Calculated properties

| Compound | Space group | Method | m$_{e}$* [m0] |
|---|---|---|---|
| tetragonal BiOCl | - | r2SCAN+rVV10 | 0.37 |
| C12H10AgN3O5 | C2 | r2SCAN+rVV10 | 5.70 |
| CrV$_{2}$O$_{4}$ | I4$_{1}$/a | r2SCAN+U | 4.50 |
| Na$_{3}$PrAc$_{2}$Te$_{6}$ | C2/m | r2SCAN+rVV10 | 0.47 |
| LaAgI$_{4}$ | C2/m | r2SCAN+rVV10 | 1.80 |
| FeSbO$_{2}$At | P2$_{1}$/m | r2SCAN+rVV10 | 4.40 |
| LiTlHfF6 | P-31c | r²SCAN | 0.99 |
| Rb2HfF6 | P-3m1 | r²SCAN | 0.90 |